Formula, Space group, System, Method, Remark, Result
zincite (ZnO), -, B atom occupying a Zn lattice site, DD-RSH-CAM + a hydrogenic model with r2SCAN's band mass, the host's gap may be too wide; this method missed its lab check, (0/1+) donor level above the valence band 3.91 eV; (0/1+) donor level below the conduction band 0.03 eV
N_O defect in a-In-Zn-O (In/Zn = 1/5), -, "at an O site with original bond lengths of 2.02, 2.04 and 2.05 Å (Zn–O) and 2.30 Å (In–O)", r2SCAN, "a learned potential made the glass; not checked against measurements, and a related check on crystals missed; one site in one model", (1-/1+) transition level above the valence band 0.51 eV
4H-SiC, -, "Re_Si, at the 2b Wyckoff position with 4 C nearest neighbours, average distance 1.89 Å", HSE06, "spin-orbit coupling matters here, and is left out; less sure for a partly filled d or f shell; the host's gap may be too narrow", (0/1+) donor level above the valence band 1.93 eV; (0/1+) donor level below the conduction band 1.21 eV; (1-/0) acceptor level above the valence band 2.61 eV; (1-/0) acceptor level below the conduction band 0.53 eV
α-Al2O3, R-3c, "F on O's site next to Mg on Al's site, in its lowest form at each charge", HSE06, the pair may not be bound; not checked against measurements, (2-/0) transition level above the valence band 7.99 eV; pressure coefficient of the energy separation from the VBM up to the (0/-2) level 21 meV/GPa; pressure coefficient of EC − ε(0/-2) 30 meV/GPa
ordered Hf0.5Zr0.5O2, "Pc, monoclinic", "N_i, ordered phase of the alloy, minimum-energy defect configuration at each q", DD-r2SCAN, the same atoms are lower as another defect; not checked against measurements, (3-/1-) transition level above the valence band 3.88 eV; pressure coefficient of the energy separation from the VBM up to the (-1/-3) level 22 meV/GPa; pressure coefficient of EC − ε(-1/-3) -8 meV/GPa
YAG (Y3Al5O12), "Ia-3d, cubic", As_O, DD-RSH-CAM, an unsure finite-size correction; the host's gap may be too wide; this method missed its lab check, (3+/5+) transition level above the valence band 3.52 eV; (3+/5+) transition level below the conduction band 4.57 eV
N_O defect in a-In-Ga-Zn-O with a cation ratio of In:Ga:Zn = 1:1:4, -, "at an O site with original bond lengths of 1.91, 1.95 and 1.96 Å (Zn–O) and 2.18 Å (In–O)", r2SCAN, "a learned potential made the glass; not checked against measurements, and a related check on crystals missed; one site in one model; in a larger cell the conduction band may take its electrons", (1-/1+) transition level above the valence band 0.64 eV
B-Nb2O5, "C2/c, monoclinic", Na_i, DD-RSH-CAM, a lower state may be missing; this method missed its lab check, (0/1+) donor level above the valence band 4.47 eV; (0/1+) donor level below the conduction band 0.50 eV
As2 Se3, "C2/m, monoclinic", Cr_i, HSE06, a lower state may be missing; less sure for a partly filled d or f shell; a charge may not be stable; this method missed its lab check, (2+/3+) triple donor level above the valence band 0.21 eV; (2+/3+) triple donor level below the conduction band 0.81 eV
CuAu-I ordered In0.5Ga0.5As, -, "As_In, μ_tot(q = +2) = 0 μB, μ_tot(q = +1) = 1 μB", DD-r2SCAN, -, (1+/2+) double donor level above the valence band 0.33 eV; (1+/2+) double donor level below the conduction band 0.32 eV
sinoite (Si2ON2), -, Y_Si, HSE06, the host's gap may be too narrow; not checked against measurements, (0/3+) transition level above the valence band 0.64 eV; (0/3+) transition level below the conduction band 5.96 eV; (1-/0) acceptor level above the valence band 1.01 eV; (1-/0) acceptor level below the conduction band 5.58 eV
substitutional silicon on the inner nitrogen sublattice of a free-standing MoSi2N4 monolayer, -, -, HSE06, the same atoms are lower as another defect; such values missed their lab check, (1-/0) acceptor level above the valence band 0.70 eV; (1-/0) acceptor level below the conduction band 1.58 eV; (0/-1) transition level referenced to vacuum -5.09 eV
adjacent V_W–H_ad pair in a free-standing 2H-WSe2 monolayer, -, -, HSE06, a charge is only barely stable; such values missed their lab check, (2-/1-) double acceptor level above the valence band 2.05 eV; (2-/1-) double acceptor level below the conduction band 0.03 eV; (-1/-2) transition level referenced to vacuum -3.42 eV
hexagonal BN, -, P_B, r2SCAN+rVV10 with HSE06 band edges, an unsure finite-size correction; the host's gap may be too narrow, (1+/2+) double donor level above the valence band 1.23 eV; (1+/2+) double donor level below the conduction band 4.29 eV
added Co atom in a-SiN:H (H content 20 at.%), -, "lowest-energy site per supercell, averaged over supercells", r2SCAN, not checked against measurements; the glass is a bond-switching model, (0/1+) donor level above the valence band 2.01 eV; (1-/0) acceptor level above the valence band 2.15 eV
monoclinic Ga2O3, -, "C_i, net spin moment: 1 μB for charge +3, 0 μB for charge +2, metastable defect configuration for charge +2", HISS, one charge is never the lowest (negative U); this method missed its lab check, (2+/3+) triple donor level above the valence band 2.89 eV; (2+/3+) triple donor level below the conduction band 2.50 eV
Be substitutional at the Sn site of freestanding single-layer 1T-SnS2, -, -, HSE06, such values missed their lab check, (2-/0) transition level above the valence band 2.27 eV; (2-/0) transition level below the conduction band 0.25 eV; (0/-2) transition level referenced to vacuum -5.17 eV
Bi on S's site in free-standing monolayer 2H-WS2, -, -, HSE06, such values missed their lab check, (1-/0) acceptor level above the valence band 1.06 eV; (1-/0) acceptor level below the conduction band 1.30 eV; (0/-1) transition level referenced to vacuum -5.05 eV
Co atom dissolved interstitially in amorphous SiO2, -, "lowest-energy site per supercell, averaged over supercells", DD-PBE0 on r2SCAN geometries, not checked against measurements; a learned potential made the glass; charge or spin leaves the guest in some cells; this method may prefer other sites, (2+/3+) triple donor level above the valence band 0.09 eV
polar orthorhombic ZrO2, -, Mn_Zr, r2SCAN with HSE06 band edges, a lower state may be missing; a charge may not be stable; less sure for a partly filled d or f shell; the carriers may be the host's own; the host's gap may be too narrow; this method missed its lab check, (1+/3+) transition level above the valence band 0.15 eV; (1+/3+) transition level below the conduction band 5.35 eV
monoclinic HfO2, "P2_1/c, monoclinic", "Be_Hf, μ_tot(q = -1) = 1 μB, μ_tot(q = -2) = 0 μB", DD-r2SCAN, it has rearranged away from the named sites; one charge is never the lowest (negative U), (2-/1-) double acceptor level above the valence band 1.43 eV; (2-/1-) double acceptor level below the conduction band 5.15 eV
α-Si3N4, P31c, interstitial B, DD-RSH-CAM, a lower state may be missing; the guest may have taken a host atom's site; this method missed its lab check, (1+/2+) double donor level above the valence band 2.90 eV; (1+/2+) double donor level below the conduction band 4.35 eV; (1-/1+) transition level above the valence band 4.18 eV; (1-/1+) transition level below the conduction band 3.07 eV
c-Si, -, "Te_Si-Au_Si associate, μ_tot(q = 0) = 1 μB, μ_tot(q = -1) = 0 μB", HSE06, -, (1-/0) acceptor level above the valence band 0.92 eV; (1-/0) acceptor level below the conduction band 0.22 eV
wurtzite InN, -, Ta_i, r2SCAN with HSE06 band edges + a hydrogenic model with r2SCAN's band mass, "an unsure finite-size correction; a lower state may be missing; spin-orbit coupling matters here, and is left out; less sure for a partly filled d or f shell; this method missed its lab check", (4+/5+) transition level above the valence band 0.55 eV; (4+/5+) transition level below the conduction band 0.13 eV; (3+/4+) transition level above the valence band 0.59 eV; (3+/4+) transition level below the conduction band 0.09 eV; (2+/3+) triple donor level above the valence band 0.63 eV; (2+/3+) triple donor level below the conduction band 0.05 eV